Computed values

compound, case, method, remark, "ΔE_seg (bulk Mo substitutional reference, negative = exothermic segregation) [eV]"
Ru impurity in the bcc-Mo Σ3(110) twist GB, "most open Mo substitutional site, solute coverage 1/0.84 nm⁻²", DFT (r2SCAN), this method missed its lab check, -0.36